O adsorbed on monolayer Mg on Ti(0001) under -2.5% strain by PET-MAD (a learned potential) -> O adsorption energy at 1/4 ML -5.00 eV, O adsorption energy from 1/4 to 1/2 ML -4.73 eV, O adsorption energy from 1/2 to 1 ML -2.99 eV, upright O vibration at 1/4 ML 426 cm⁻¹
O/Ir(111) at +6% strain by PET-MAD (a learned potential) -> O adsorption energy at 1/4 ML -3.44 eV, O adsorption energy from 1/4 to 1/2 ML -2.51 eV, O adsorption energy from 1/2 to 1 ML -1.73 eV, upright O vibration at 1/4 ML 384 cm⁻¹
O/Mo(110) at -3% strain by r2SCAN (VASP) -> O adsorption energy at 1/4 ML -4.29 eV, O adsorption energy from 1/4 to 1/2 ML -3.98 eV, change in work function at 1/4 ML 0.17 eV, upright O vibration at 1/4 ML 527 cm⁻¹
O adsorbed on monolayer Re on W(110) under +1% strain by PET-MAD (a learned potential) -> O adsorption energy at 1/4 ML -4.19 eV, O adsorption energy from 1/4 to 1/2 ML -4.12 eV, O adsorption energy from 1/2 to 1 ML -3.59 eV, upright O vibration at 1/4 ML 468 cm⁻¹
oxygen on a monolayer of Pt on Ir(111) at +3% strain by PET-MAD (a learned potential) -> O adsorption energy at 1/4 ML -1.94 eV, O adsorption energy from 1/4 to 1/2 ML -1.34 eV, O adsorption energy from 1/2 to 1 ML -0.198 eV, upright O vibration at 1/4 ML 435 cm⁻¹
O adsorbed on monolayer Ni on Cu(111) under +2.7% strain by PET-MAD (a learned potential) -> O adsorption energy at 1/4 ML -4.05 eV, O adsorption energy from 1/4 to 1/2 ML -3.19 eV, O adsorption energy from 1/2 to 1 ML -1.59 eV, upright O vibration at 1/4 ML 476 cm⁻¹
O on Re–Ir–Re(0001) by r2SCAN (our DFT code, free layers: 2, k points: 12, layers: 4) -> O adsorption energy at 1/4 ML -3.79 eV, O adsorption energy from 1/4 to 1/2 ML -3.60 eV, change in work function at 1/4 ML -0.15 eV, upright O vibration at 1/4 ML 529 cm⁻¹
O/Lu(0001) at +3% strain by the mean of r2SCAN and BEEF-vdW -> O adsorption energy at 1/4 ML -6.49 eV, O adsorption energy from 1/4 to 1/2 ML -6.35 eV, O adsorption energy from 1/2 to 1 ML -6.23 eV, change in work function at 1/4 ML 0.05 eV, energy of swapping the top two layers under oxygen 0.00 eV/atom
oxygen on a monolayer of Pd on Ir(111) at -0.5% strain by PET-MAD (a learned potential) -> O adsorption energy at 1/4 ML -2.00 eV, O adsorption energy from 1/4 to 1/2 ML -1.17 eV, O adsorption energy from 1/2 to 1 ML 0.2 eV, upright O vibration at 1/4 ML 478 cm⁻¹
O on Cu/Pt/Cu(111) (ε = +9%) by the mean of r2SCAN and BEEF-vdW -> O adsorption energy at 1/4 ML -2.14 eV, O adsorption energy from 1/4 to 1/2 ML -1.07 eV, O adsorption energy from 1/2 to 1 ML 0.329 eV, change in work function at 1/4 ML 0.88 eV, upright O vibration at 1/4 ML 405 cm⁻¹, energy of swapping the top two layers under oxygen 0.52 eV/atom
oxygen on Re(0001) at +7% strain by BEEF-vdW (VASP) -> O adsorption energy at 1/4 ML -3.67 eV, O adsorption energy from 1/4 to 1/2 ML -3.58 eV, change in work function at 1/4 ML 0.01 eV, upright O vibration at 1/4 ML 452 cm⁻¹
copper (111) surface with adsorbed O atoms by r2SCAN (VASP, four layers) -> O adsorption energy at 1/4 ML -1.71 eV, O adsorption energy from 1/4 to 1/2 ML -0.33 eV, O adsorption energy from 1/2 to 1 ML 1.11 eV, change in work function at 1/4 ML 0.91 eV
O/Al(111) at +10.8% strain by the mean of r2SCAN and BEEF-vdW -> O adsorption energy at 1/4 ML -4.41 eV, O adsorption energy from 1/4 to 1/2 ML -4.87 eV, energy of swapping the top two layers under oxygen 0.00 eV/atom
chemisorbed O on 1 ML of Pt on Ir-covered Pd(111) strained by +0.5% by BEEF-vdW (Quantum ESPRESSO) -> O adsorption energy at 1/4 ML -0.887 eV, O adsorption energy from 1/4 to 1/2 ML -0.529 eV, O adsorption energy from 1/2 to 1 ML 0.191 eV, upright O vibration at 1/4 ML 407 cm⁻¹
oxygen on a monolayer of Mo on Re(0001) at -1.7% strain by PET-MAD (a learned potential) -> O adsorption energy at 1/4 ML -5.62 eV, O adsorption energy from 1/4 to 1/2 ML -4.92 eV, O adsorption energy from 1/2 to 1 ML -4.45 eV, upright O vibration at 1/4 ML 552 cm⁻¹
O adsorbed on monolayer Tc on Pt(111) under +2.4% strain by BEEF-vdW (VASP) -> O adsorption energy at 1/4 ML -3.73 eV, O adsorption energy from 1/4 to 1/2 ML -3.33 eV, O adsorption energy from 1/2 to 1 ML -2.91 eV, change in work function at 1/4 ML -0.03 eV, upright O vibration at 1/4 ML 427 cm⁻¹
chemisorbed O on 1 ML of W on Os-covered Pd(111) strained by +4% by PET-MAD (a learned potential) -> O adsorption energy at 1/4 ML -5.77 eV, O adsorption energy from 1/4 to 1/2 ML -5.63 eV, O adsorption energy from 1/2 to 1 ML -5.24 eV, upright O vibration at 1/4 ML 524 cm⁻¹
titanium (0001) surface with adsorbed O atoms by r2SCAN (VASP) -> O adsorption energy at 1/4 ML -6.36 eV, O adsorption energy from 1/4 to 1/2 ML -6.08 eV, O adsorption energy from 1/2 to 1 ML -5.42 eV, change in work function at 1/4 ML -0.18 eV, upright O vibration at 1/4 ML 463 cm⁻¹
O/Ti(1 ML)/Mo(110) by PET-MAD (a learned potential) -> O adsorption energy at 1/4 ML -6.50 eV, O adsorption energy from 1/4 to 1/2 ML -6.46 eV, O adsorption energy from 1/2 to 1 ML -5.82 eV, upright O vibration at 1/4 ML 496 cm⁻¹
O on Pb/Pb/Tl(0001) (ε = +4%) by PET-MAD (a learned potential) -> O adsorption energy at 1/4 ML -2.58 eV, O adsorption energy from 1/4 to 1/2 ML -2.65 eV, O adsorption energy from 1/2 to 1 ML -2.71 eV, upright O vibration at 1/4 ML 244 cm⁻¹
oxygen on Be(0001) at -4.4% strain by the mean of r2SCAN and BEEF-vdW (remark: the structure didn't stay intact) -> O adsorption energy at 1/4 ML -3.56 eV, O adsorption energy from 1/4 to 1/2 ML -2.82 eV, O adsorption energy from 1/2 to 1 ML 0.322 eV, change in work function at 1/4 ML 0.39 eV, upright O vibration at 1/4 ML 544 cm⁻¹, energy of swapping the top two layers under oxygen 0.00 eV/atom
O adsorbed on monolayer Mo on Pt(111) under +7% strain by the mean of r2SCAN and BEEF-vdW -> O adsorption energy at 1/4 ML -4.75 eV, O adsorption energy from 1/4 to 1/2 ML -4.55 eV, O adsorption energy from 1/2 to 1 ML -3.94 eV, change in work function at 1/4 ML -0.15 eV, upright O vibration at 1/4 ML 465 cm⁻¹, energy of swapping the top two layers under oxygen 0.55 eV/atom
ruthenium (0001) surface with adsorbed O atoms by BEEF-vdW (VASP) -> O adsorption energy at 1/4 ML -2.70 eV, O adsorption energy from 1/4 to 1/2 ML -2.13 eV, change in work function at 1/4 ML 0.35 eV, upright O vibration at 1/4 ML 469 cm⁻¹
chemisorbed O on 1 ML of Al on Ru-covered Pt(111) strained by -0.5% by PET-MAD (a learned potential) -> O adsorption energy at 1/4 ML -5.36 eV, O adsorption energy from 1/4 to 1/2 ML -5.41 eV, O adsorption energy from 1/2 to 1 ML -6.19 eV, upright O vibration at 1/4 ML 407 cm⁻¹
chemisorbed O on 1 ML of Al on Ir-covered Re(0001) strained by +6% by PET-MAD (a learned potential) -> O adsorption energy at 1/4 ML -5.09 eV, O adsorption energy from 1/4 to 1/2 ML -5.89 eV, O adsorption energy from 1/2 to 1 ML -6.60 eV, upright O vibration at 1/4 ML 451 cm⁻¹
O/Mo(1 ML)/Ir(111) by PET-MAD (a learned potential) -> O adsorption energy at 1/4 ML -5.30 eV, O adsorption energy from 1/4 to 1/2 ML -5.09 eV, O adsorption energy from 1/2 to 1 ML -4.65 eV, upright O vibration at 1/4 ML 531 cm⁻¹
O/Re(1 ML)/Cu(111) by PET-MAD (a learned potential) -> O adsorption energy at 1/4 ML -4.63 eV, O adsorption energy from 1/4 to 1/2 ML -3.55 eV, O adsorption energy from 1/2 to 1 ML -3.26 eV, upright O vibration at 1/4 ML 630 cm⁻¹
oxygen on Pt(111) by r2SCAN (our DFT code) -> O adsorption energy at 1/4 ML -1.36 eV, change in work function at 1/4 ML 0.15 eV, upright O vibration at 1/4 ML 464 cm⁻¹
O/Nb(110) at +0.8% strain by PET-MAD (a learned potential) -> O adsorption energy at 1/4 ML -5.85 eV, O adsorption energy from 1/4 to 1/2 ML -5.70 eV, O adsorption energy from 1/2 to 1 ML -5.19 eV, upright O vibration at 1/4 ML 480 cm⁻¹
O/W(110) at +2% strain by BEEF-vdW (VASP) -> O adsorption energy at 1/4 ML -4.07 eV, O adsorption energy from 1/4 to 1/2 ML -3.96 eV, O adsorption energy from 1/2 to 1 ML -3.43 eV, change in work function at 1/4 ML 0.072 eV, upright O vibration at 1/4 ML 482 cm⁻¹
O on Al/Ag/Al(111) (ε = +10.5%) by PET-MAD (a learned potential) -> O adsorption energy at 1/4 ML -5.21 eV, O adsorption energy from 1/4 to 1/2 ML -5.53 eV, O adsorption energy from 1/2 to 1 ML -6.69 eV, upright O vibration at 1/4 ML 278 cm⁻¹
oxygen on a monolayer of Li on Ag(111) at +2.5% strain by PET-MAD (a learned potential) -> O adsorption energy at 1/4 ML -4.85 eV, O adsorption energy from 1/4 to 1/2 ML -5.39 eV, O adsorption energy from 1/2 to 1 ML -1.46 eV, upright O vibration at 1/4 ML 239 cm⁻¹